{"formula": "β-Si3N4", "case": "iridium substitutional on silicon, charge -2, spin 1/2, about C1 symmetry, nucleus: N with 2 Si at 1.64 Å and 1 Ir at 2.14 Å, 2.14 Å from the atom with the most spin", "xc": "r²SCAN on HSE06 geometries", "remark": "the ground state is unsure", "¹⁴N nuclear quadrupole coupling constant [MHz]": -1.49, "spin density integrated over the atom's Voronoi cell [electrons]": 0.115}
{"formula": "h-BN", "sg": "P63/mmc", "case": "O on N's site next to a vacancy of B, at the measured lattice, charge 0, spin 1, about C2v symmetry, nucleus: N with 3 B at 1.44 to 1.46 Å, 2.37 Å from the atom with the most spin, mean of 2 alike", "xc": "r²SCAN on HSE06 geometries", "¹⁴N nuclear quadrupole coupling constant [MHz]": 0.39, "spin density integrated over the atom's Voronoi cell [electrons]": 0.048}
{"formula": "wurtzite AlN", "sg": "P63mc", "case": "Mg on Al's site next to Y on Al's site, charge 0, spin 1/2, about Cs symmetry, nucleus: N with 3 Al at 1.85 to 1.88 Å and 1 Y at 2.14 Å, 3.7 Å from the atom with the most spin, mean of 2 alike", "xc": "r²SCAN on HSE06 geometries", "¹⁴N nuclear quadrupole coupling constant [MHz]": -0.99, "spin density integrated over the atom's Voronoi cell [electrons]": 0.032}
{"formula": "ordered Hf0.5Zr0.5O2", "sg": "Pc, #7", "case": "nitrogen–gallium complex (N_O–Ga_Hf), polar orthorhombic phase, Hf and Zr in alternate (001) planes, charge -1, spin 1/2, on the O site with 2 Hf and 1 Zr at a mean 2.11 Å, about C1 symmetry, nucleus: N with 1 Ga at 1.95 Å, 1 Hf at 2.22 Å and 1 Zr at 2.25 Å, part of the defect and with the most spin", "xc": "r²SCAN on HSE06 geometries", "remark": "this charge is never the stable one", "¹⁴N nuclear quadrupole coupling constant [MHz]": 5.22, "spin density integrated over the atom's Voronoi cell [electrons]": 0.862}